Computed values

crystal	space group	method	remark	mixing energy relative to InAu₃O₂ and InAg₃O₂ in the Pmma structure [meV per atom]
In₂AgAu₅O₄	Pm	DFT-PBE	doubtful: the cell and its end members may not have kept one structure	-6.236